Crystal  Symmetry  Case  Method  Remark  Result
interstitial oxygen near the interface of SiO2 on Si3N4  -  5.5 Å into the amorphous SiO2 from interface 1, bonded to 2 Si at charge 0, bonded to 2 Si at charge -2, Fermi level at the VBM of amorphous Si3N4, against O2 molecules  HSE06  one site in one model; not converged with the cell's size; its depth differs with its charge; not checked against measurements  formation energy (charge -2) 4.40 eV
gas-phase reaction HfCl3 → HfCl2 + Cl  -  -  a collision-limit estimate on r2SCAN-D4//PBE0-D3(BJ)  not checked against measurements  log10 of an upper bound on the high-pressure rate constant in s⁻¹ (200 °C) -41.5; log10 of an upper bound on the high-pressure rate constant in s⁻¹ (300 °C) -31.4; log10 of an upper bound on the high-pressure rate constant in s⁻¹ (400 °C) -24.3
otherwise H-terminated InN(0001)  -  reaction Al(CH3)3(g) + NH2* → NH(Al(CH3)2)* + CH4(g) (exchange with a surface group; the two bonds swap partners) at a surface In atom, H adatoms at 0.75 per surface atom, one of them on an adjacent In, 1.30 nm² cell  r2SCAN+rVV10  other bonds change too; the surface rearranged as it relaxed  zero-point correction to the activation barrier (from the start of the path) -0.16 eV; zero-point correction to the transition-state energy (relative to the separated reactants) -0.06 eV; zero-point correction to the reaction energy (from the separated reactants to the separated products) -0.01 eV
ZnInGaO4  R3m  Na on Zn's site, ordered model, charge -1, no free-carrier scattering, 1e20 defects/cm³, 300 K, relaxation-time approximation  r2SCAN + T-matrix and Boltzmann transport  this method missed its lab check on dopants that give free carriers; the defect's scattering is probably a little low; the change in the bonds probably reaches beyond the atoms calculated; the real, disordered material conducts heat much less well  phonon frequency (below which 50% of the heat is carried) 1.7 THz; phonon mean free path (below which 50% of the heat is carried) 220 nm